| Formula | Symmetry | Method | Intrinsic coercive field [MV/cm] |
|---|---|---|---|
| Al1 Gd3 O6 | No. 36 | a switching path (energies and Berry phases in r²SCAN+rVV10) | 71.9 |